Compound & Space group & Functional & Calculated band gap [eV] \\
\hline
cubic TiCr₂ & Fd-3m & OFR2 & 0.00 \\